DFT results

| crystal | space group | system | functional | remark | result |
|---|---|---|---|---|---|
| Ru(0001) with 0.25 ML of O in hcp hollows, (2×2) | - | band of the antisymmetric deformation of CH3 bonded to N (the lower in wavenumber of 2 such; one mode per cell) at the reacting site after the step Hf(NMe2)4 → Hf(NMe2)3* + NMe2*, cell area 1.0 nm² | rev-vdW-DF2 | such values missed their lab check in r2SCAN+rVV10; the product may have lower forms | harmonic frequency ω 1314 cm⁻¹ |
| Si(100)-(2×1):H with one H bonded to each Si of every dimer | - | band of the skeletal bend at N bonded to two C and Hf (mixed with the skeletal bend at Hf bonded to three N and Si; the 3rd highest in wavenumber of 3 such; 2 modes per cell) at the reacting site after the step Si-H* + Hf(NEt2)4 → Si-Hf(NEt2)3* + HNEt2, cell area 1.2 nm² | r²SCAN+rVV10 | the product may have lower forms | intensity-weighted average harmonic wavenumber 387 cm⁻¹; harmonic wavenumber ν̃ of the deuterated analogue (D instead of H) 338 cm⁻¹ |
| rutile (TiO<sub>2</sub>) | - | vanadium substitutional on Ti, charge 0, spin 1/2, about C2v symmetry, nucleus: O with 2 Ti at 1.90 to 1.98 Å and 1 V at 1.96 Å, 1.96 Å from the atom with the most spin, mean of 4 alike | DFT-HSE06 | its structure isn't quite that of the measured centre | smallest-magnitude principal value of the ¹⁷O hyperfine tensor -4.03 MHz; ¹⁷O principal hyperfine coupling constant (middle by magnitude) 6.45 MHz; oxygen-17 hyperfine interaction tensor eigenvalue farthest from zero 8.56 MHz; core-polarisation term of the isotropic ¹⁷O HFCC 0.20 MHz |
| wurtzite AlN | - | complex formed by a Ti substitutional on Al and a Ga substitutional on Al, charge 0, spin 1/2, about C1 symmetry, nucleus: Al with 4 N at 1.88 to 1.90 Å, 3.03 Å from the atom with the most spin | r²SCAN on HSE06 geometries | - | ²⁷Al nuclear quadrupole coupling constant (NQCC) -1.48 MHz; site spin magnetisation (Voronoi-cell integration) 0.005 electrons |
| elementary step SiBr<sub>3</sub>N(CH<sub>3</sub>)<sub>2</sub>* → N(CH<sub>3</sub>)<sub>2</sub>* + SiBr<sub>3</sub>* over silicon-terminated ZrSi<sub>2</sub>(021) indexed with c < a < b | - | - | r²SCAN+rVV10//rev-vdW-DF2 | not checked against measurements | ΔE<sub>rxn</sub> (species adsorbed separately) -1.47 eV |
| hydroxyl-terminated monoclinic HfO<sub>2</sub> (-111) (terminal OH: 2.3 nm⁻², bridging OH: 2.3 nm⁻², H<sub>2</sub>O: 2.3 nm⁻²) | - | Hf atom (bonded to 4 Cl, and to 2 O of the surface) of intact adsorbed HfCl4, adsorption density 0.76 nm⁻² | PBEsol ΔSCF on r²SCAN+rVV10 geometries | its lab check passed, but had no case like this; its calibration, in a metal, may not carry over; a bond of the surface opens; less sure for a transition metal in a compound | Hf 4f7/2 BE (vs. E<sub>vac</sub> of the adsorbate-free surface, one-point calibration to experiment) 21.52 eV |
| amorphous In-Ga oxide (In:Ga = 1:1) | - | O atom (bonded to 2 In and 1 Ga; 3.04 Å from the defect) at an O vacancy (charge 0; the missing O was bonded to 3 In and 1 Ga; nearest metals In at 1.7 Å, In at 2.0 Å, In at 2.4 Å, Ga at 2.4 Å and Ga at 3.4 Å) | HSE06 on r²SCAN geometries | such values missed their lab check; a learned potential made the glass | ¹⁷O quadrupolar coupling constant C_Q 4.94 MHz |
| polar Pca2₁ orthorhombic ZrO<sub>2</sub> | - | (011)-oriented film under +2% epitaxial (biaxial) strain, coherent polarization switching through the tetragonal phase | r²SCAN+rVV10 | not checked against measurements | ΔE<sub>sw</sub> (switching barrier) 43.6 meV per formula unit; P<sub>sp</sub> (half the switching charge along c) 47.7 μC cm⁻²; spontaneous polarization along the film normal 33.0 μC cm⁻² |
| ordered Hf<sub>0.5</sub>Zr<sub>0.5</sub>O<sub>2</sub> | Pc | complex formed by a Ta substitutional on Hf and a C substitutional on O, polar orthorhombic phase, Hf and Zr in alternate (001) planes, charge 0, spin 1/2, on the O site with 2 Hf and 1 Zr at a mean 2.11 Å, about C1 symmetry, nucleus: C with 1 Ta at 1.97 Å, 1 Hf at 2.23 Å and 1 Zr at 2.26 Å, part of the defect and with the most spin | DD-PBE0 on HSE06 geometries | this charge is never the stable one | A<sub>iso</sub>(¹³C) 31.5 MHz; axial component b of the carbon-13 hyperfine tensor (A∥ = a + 2b) 53.3 MHz; site spin magnetisation (Voronoi-cell integration) 0.668 electrons |
| hydroxylated α-cristobalite SiO<sub>2</sub>(101) (single silanols, 4.9 OH/nm²) | - | band of the bend of CH bonded to two C and Hf (the 2nd highest in wavenumber of 6 such; one mode per cell) at the reacting site before the step O-Hf(C5H5)(NMe2)(OH)* + H2O → O-Hf(C5H5)(OH)2* + HNMe2 (earlier: HfCp(NMe2)3 binds at O-H and loses NMe2 as HNMe2, then H2O replaces the grafted group's NMe2 with OH, releasing HNMe2), cell area 1.6 nm² | DFT-PBEsol | not checked against measurements; rough, from few k-points | integrated IR absorption intensity per cell, summed over both in-plane polarisations 1.7 km/mol |
| tetragonal SrTiO3 | I4/mcm | Co on Ti's site, net spin 1 μB at charge 0 and 2 μB at charge -1, in a metastable form at charge -1 | HISS + one-dimensional multiphonon theory with HSE06 coupling | the spin is unsure; a lower electronic state was found; depends on the cell's size; may include a distortion of the host itself; from an extrapolated curve; depends on where the coupling is taken; such values missed their lab check badly, and real capture can be far faster | electron capture cross section by direct multiphonon emission at 300 K for the defect in charge state 0 1.4e-18 cm² |
| NbSi<sub>2</sub> | P6<sub>2</sub>22 | C40-type structure, fully relaxed shear deformation in the (11-20)[0001] system | DFT-r2SCAN | - | modulus of rigidity at low strain 146 GPa |
| a-Ga-Zn-O (cation ratio Ga:Zn = 5:1) | - | Ga atom (bonded to 4 O at 1.84 to 1.88 Å) (the lower in coupling of 2 such), quenched structure 3, no defects | LAK on r²SCAN geometries | such values missed their lab check; a learned potential made the glass | C_Q (e²qQ/h) of ⁷¹Ga -8.3 MHz |
| aqueous-phase scission of the germanium–oxygen bond in Ge(OH)<sub>3</sub>-OGe(OH)<sub>3</sub> (a molecular model for GeO<sub>2</sub>) by the F⁻ ion | - | 4 additional explicit water molecules, 1 M etchant, associative mechanism | PBE0-D3(BJ)/SMD//B3LYP-D4 | this method missed its lab check | Gibbs free energy barrier at 25 °C (largest rise from the reactants or any preceding minimum) 57.6 kJ/mol; log10 of the pseudo-first-order Eyring rate constant per bond in s⁻¹ at 25 °C and 1 mol/L etchant 2.7 |
| beta-Ga2O3 | C2/m | S on O's site next to a vacancy of Ga, charge 0, spin 1/2, on the Ga site with 4 O at a mean 1.84 Å and the O site with 3 Ga at a mean 1.87 Å, about C1 symmetry, nucleus: O with 3 Ga at 1.83 to 1.99 Å, 3.14 Å from the atom with the most spin | r²SCAN on HSE06 geometries | a lower, rearranged state exists | e²qQ/h for ¹⁷O 5.06 MHz; site spin magnetisation (Voronoi-cell integration) 0.025 electrons |
| Rh_4 cluster on TiN(111) with NH at 100% of the next-layer N sites | - | - | r²SCAN+rVV10 | an idealized termination; this method missed its lab check; reactions weren't searched for, so a lower one may exist | ΔE (surface-bond-breaking vs lowest-energy intact configuration) -2.73 eV |